DFT results

formula & symmetry & system & method & remark & result \\
\hline
HfZrO4 & Pc & Y on Hf's site next to interstitial H, polar orthorhombic phase, Hf and Zr in alternate (001) planes, charge -2, atom: O with 2 Zr at 2.08 to 2.32 Å, 1 Hf at 2.18 Å, 1 Y at 2.23 Å and 2 O at 2.42 to 2.44 Å, 2.2 Å from the defect & r2SCAN meta-GGA & - & QTAIM atomic charge of O in the ground state -1.35 e; change in O Bader charge relative to the perfect crystal -0.03 e \\
pristine RuAl (110) facet & - & O atom (bonded to C, and to Ru of the surface; one of 2 alike) of intact adsorbed dicobalt hexacarbonyl tert-butylacetylene, at a coverage of 1.00/nm² & r2SCAN on r2SCAN+rVV10 geometries & partly dissociated, with a bond stretched by over 18%; at best metastable, as a reacted form is lower & atoms-in-molecules (AIM) charge on O in the ground state -1.13 e; atoms-in-molecules (AIM) charge on O with the core vacancy present and its charge counted -0.76 e; adsorbate Bader electron gain in the core-hole state (overstates charge transfer) 0.92; highest minus lowest initial-state O 1s core-level shift (CLS) among like atoms 0.05 eV \\
GaN(0001) with 75% OH and 25% H2O on the top-layer Ga sites & - & surface O atom (bonded to H and Ga; accepting an H bond from N, donating an H bond to O; level with the adsorbate-free surface's top heavy atom) beside reacted aniline (turned into C6H8N (with H from the slab, with no bond to the surface)), at a coverage of 0.95/nm² & r2SCAN on r2SCAN+rVV10 geometries & the slab has an unscreened polarization field; the surface is metastable, as it has a lower form; other products may be lower & atoms-in-molecules (AIM) charge on O in the ground state -1.32 e; atoms-in-molecules (AIM) charge on O with the core vacancy present and its charge counted -0.80 e \\
alpha-Al2O3 & R-3c & Ca on Al's site next to Hf on Al's site, charge 0 & r2SCAN meta-GGA & - & mean Bader charge on 3 O atoms at 1.6 Å from the defect centre -1.53 e; mean Bader charge on 3 O atoms at 2.8 Å from the defect centre -1.62 e; mean Bader charge on 2 Al atoms at 2.9 Å from the defect centre 2.51 e; mean Bader charge on 3 O atoms at 3.0 Å from the defect centre -1.56 e; mean Bader charge on 3 Al atoms at 3.0 Å from the defect centre 2.51 e; mean Bader charge on 2 O atoms at 4.6 Å from the defect centre -1.67 e \\
tetragonal SrTiO3 & I4/mcm & Os on Ti's site, charge +4 & r2SCAN meta-GGA & - & mean Bader charge on 6 O atoms at 1.9 Å from the defect centre -1.05 e; mean Bader charge on 8 Sr atoms at 3.5 Å from the defect centre 1.64 e; Bader charge on a single Ti atom at 4.0 Å from the defect centre 2.29 e; Bader charge on a single O atom at 4.2 Å from the defect centre -1.28 e; Bader charge on a single O atom at 4.3 Å from the defect centre -1.28 e; Bader charge on a single Ti atom at 5.5 Å from the defect centre 2.31 e \\
chlorine-passivated Ge(100)-2×1 surface with a single Cl on every dimer atom & - & O atom (in O4Ru; bonded to Ru) of reacted RuO4 (inserted into a surface bond), at a coverage of 0.78/nm² & r2SCAN on r2SCAN+rVV10 geometries & other products may be lower; less sure, as electrons probably drifted into a level that the hole pulls down & atoms-in-molecules (AIM) charge on O with the core vacancy present and its charge counted -0.41 e; adsorbate Bader electron gain in the core-hole state (overstates charge transfer) 0.63 \\
MIM structure with a monoclinic HfO2(010) dielectric, TiN(001) electrodes and 7.5 × 10¹⁴ cm⁻² of excess O & - & added O atom (bonded to 5 Ti at 2.09 to 2.23 Å; 2.4 Å into the electrode from the electrode's outer plane) at interstitial O (2.4 Å into the electrode from the electrode's outer plane) in a stack & r2SCAN meta-GGA & one small model of the interface; includes a wider rearrangement of the stack & oxygen net charge from Bader partitioning of the ground-state density -1.41 e \\
CoSi2 & Fm-3m & diffusion of interstitial O, highest saddle point for 3D diffusion, O coordinated by 2 Si and 1 Co, host Co displaced from lattice sites & r2SCAN meta-GGA & - & Bader charge on O -1.58 e; V_Bader(O) 10.9 Å3 \\
monoclinic HfO2 & P21/c & Sn on Hf's site next to interstitial Cu, charge -1, atom: O with 2 Hf at 1.97 to 2.10 Å and 1 Sn at 2.22 Å, 2.2 Å from the defect & r2SCAN meta-GGA & - & QTAIM atomic charge of O in the ground state -1.29 e; change in O Bader charge relative to the perfect crystal 0.01 e \\
α-cristobalite SiO2(101) with 4.9 Q³ silanols/nm² & - & surface O atom (bonded to Si, and to Al of the adsorbate; 0.3 Å below the adsorbate-free surface's top heavy atom) beside the adsorbed product of the step O-AlEt2* → O-Al(CH2CH2)* + C2H6 (earlier: AlEt3 monomer binds at O-H and loses Et as C2H6), at a coverage of 0.61/nm² & r2SCAN on r2SCAN+rVV10 geometries & the product may have lower forms & atoms-in-molecules (AIM) charge on O in the ground state -1.64 e; atoms-in-molecules (AIM) charge on O with the core vacancy present and its charge counted -0.90 e \\
bare hexagonal La2O3(0001) & - & surface O atom (bonded to 4 La; 0.8 Å below the adsorbate-free surface's top heavy atom) beside intact adsorbed HfCl4, coverage 0.83 per nm² & r2SCAN on r2SCAN+rVV10 geometries & - & atoms-in-molecules (AIM) charge on O in the ground state -1.36 e \\
amorphous Ta2O5 surface at a coverage of 4.7 OH per nm² & - & surface O atom (bonded to H and Ta, and to Hf of the adsorbate; 1.9 Å below the adsorbate-free surface's top heavy atom) beside intact adsorbed HfCl4, at a coverage of 0.79/nm² & r2SCAN on r2SCAN+rVV10 geometries & one small patch, and a learned potential made the glass; the surface is metastable, as it has a lower form & atoms-in-molecules (AIM) charge on O in the ground state -1.30 e; atoms-in-molecules (AIM) charge on O with the core vacancy present and its charge counted -0.80 e \\
hydroxylated m-ZrO2(-111) slab with 4.5 bridge-bonded OH per nm² of surface & - & O atom (bonded to C and Si, and to Zr of the surface; accepting an H bond from O) of intact adsorbed SiMe3(OEt), at a coverage of 0.75/nm² & r2SCAN on r2SCAN+rVV10 geometries & a bond of the surface opens & atoms-in-molecules (AIM) charge on O in the ground state -1.38 e; atoms-in-molecules (AIM) charge on O with the core vacancy present and its charge counted -0.81 e; adsorbate Bader electron gain in the core-hole state (overstates charge transfer) 0.12 \\
α-SnO & P4/nmm & K dopant on a Sn site next to H at an interstitial site (K_{Sn}–H_{i}), charge state 0 & r2SCAN meta-GGA & - & Bader charge on a single O atom at 0.9 Å from the defect centre -1.32 e; Bader charge on a single Sn atom at 2.5 Å from the defect centre 1.30 e; mean Bader charge on 2 O atoms at 2.6 Å from the defect centre -1.31 e; mean Bader charge on 2 Sn atoms at 2.6 Å from the defect centre 1.31 e; Bader charge on a single O atom at 3.0 Å from the defect centre -1.32 e; Bader charge on a single O atom at 3.1 Å from the defect centre -1.32 e \\
alpha-quartz GeO2 & - & F dopant on an O site next to an Y dopant on a Ge site (FO–YGe), charge state 0 & r2SCAN meta-GGA & - & Bader charge on a single O atom at 2.5 Å from the defect centre -1.29 e; Bader charge on a single Ge atom at 2.7 Å from the defect centre 2.52 e; Bader charge on a single O atom at 2.7 Å from the defect centre -1.30 e; Bader charge on a single O atom at 2.8 Å from the defect centre -1.29 e; Bader charge on a single O atom at 2.9 Å from the defect centre -1.28 e; Bader charge on a single O atom at 3.1 Å from the defect centre -1.25 e \\
hydroxylated bixbyite Y2O3(111) surface with 3.1 bridging OH groups per nm² & - & surface O atom (bonded to 3 Y, and to Zn of the adsorbate; 0.2 Å below the adsorbate-free surface's top heavy atom) beside the adsorbed product of the step O-H* + ZnEt2 → O-ZnEt* + C2H6, at a coverage of 0.52/nm² & r2SCAN on r2SCAN+rVV10 geometries & the product may have lower forms & atoms-in-molecules (AIM) charge on O in the ground state -1.39 e; atoms-in-molecules (AIM) charge on O with the core vacancy present and its charge counted -0.84 e \\
clean NiSi(010) surface (indexed in Pnma with b as the shortest axis) & - & O atom (bonded to C, and to Si of the surface) of intact adsorbed Cr(CO)6, at a coverage of 0.89/nm² & r2SCAN on r2SCAN+rVV10 geometries & the thin slab distorts; the surface is metastable, as it has a lower form; at best metastable, as a reacted form is lower & atoms-in-molecules (AIM) charge on O in the ground state -1.40 e; atoms-in-molecules (AIM) charge on O with the core vacancy present and its charge counted -0.86 e; adsorbate Bader electron gain in the core-hole state (overstates charge transfer) 0.69 \\
additional O atom in a-Ni50Ta50 & - & one cell, most favorable site, Ta–2.13/2.21/2.22/2.25/2.25/2.27 Å & r2SCAN meta-GGA & a learned potential made the glass & O Bader charge -1.39 e; approximate partial atomic volume of oxygen 3.2 Å3; maximum host-atom displacement (Ta atom) 0.40 angstrom \\
sinoite (Si2N2O) & - & Ge dopant on a Si site (GeSi), charge state -2 & r2SCAN meta-GGA & metastable, as the same atoms form a lower defect & Bader charge on a single O atom at 1.7 Å from the defect centre -1.50 e; mean Bader charge on 2 N atoms at 1.8 Å from the defect centre -2.16 e; Bader charge on a single N atom at 2.5 Å from the defect centre -2.23 e; Bader charge on a single Si atom at 2.8 Å from the defect centre 3.14 e; Bader charge on a single Si atom at 2.9 Å from the defect centre 3.14 e; Bader charge on a single Si atom at 3.0 Å from the defect centre 3.13 e \\
hydroxylated wurtzite ZnO(10-10) with 3.0 terminal OH, 3.0 bridging OH and 3.0 H2O per nm² & - & surface O atom (bonded to H and 3 Zn; donating an H bond to O; 1.7 Å below the adsorbate-free surface's top heavy atom) beside the adsorbed product of the step O-H* + TiCl4 → O-TiCl3* + HCl, at a coverage of 0.75/nm² & r2SCAN on r2SCAN+rVV10 geometries & the product may have lower forms & atoms-in-molecules (AIM) charge on O in the ground state -1.32 e; atoms-in-molecules (AIM) charge on O with the core vacancy present and its charge counted -0.85 e \\
pristine InAs (110) facet & - & O atom (in OH; bonded to H, and to In of the surface) of the adsorbed product of the step H2O → OH* + H* (H2O dissociates at a bond to H), at a coverage of 0.64/nm² & r2SCAN on r2SCAN+rVV10 geometries & the product may have lower forms & atoms-in-molecules (AIM) charge on O in the ground state -1.25 e; atoms-in-molecules (AIM) charge on O with the core vacancy present and its charge counted -0.77 e; adsorbate Bader electron gain in the core-hole state (overstates charge transfer) 0.34 \\
beta-Ga2O3 & C2/m & Ca dopant on a Ga site next to a Hf dopant on a Ga site (CaGa–HfGa), charge 0, on the Ga site with 6 O at 1.94 to 2.07 Å, atom: O with 2 Ga at 1.86 to 2.02 Å, 1 Hf at 2.09 Å and 1 Ca at 2.35 Å, 2.1 Å from the defect & r2SCAN meta-GGA & - & QTAIM atomic charge of O in the ground state -1.34 e; change in O Bader charge relative to the perfect crystal -0.03 e \\
Cu2O & Pn-3m & Zn dopant on a Cu site next to a Cu vacancy (ZnCu–VCu), charge state 0 & r2SCAN meta-GGA & - & mean Bader charge on 4 O atoms at 2.0 Å from the defect centre -1.13 e; mean Bader charge on 4 Cu atoms at 2.7 Å from the defect centre 0.53 e; mean Bader charge on 3 Cu atoms at 3.2 Å from the defect centre 0.54 e; mean Bader charge on 4 Cu atoms at 3.7 Å from the defect centre 0.55 e \\
bare In0.5Ga0.5As(110) & - & O atom (bonded to 2 H, and to Ga of the surface) of intact adsorbed H2O, coverage 0.69 per nm² & r2SCAN on r2SCAN+rVV10 geometries & the alloy is an ordered stand-in & atoms-in-molecules (AIM) charge on O in the ground state -1.34 e; atoms-in-molecules (AIM) charge on O with the core vacancy present and its charge counted -1.09 e; adsorbate Bader electron gain in the core-hole state (overstates charge transfer) 0.36 \\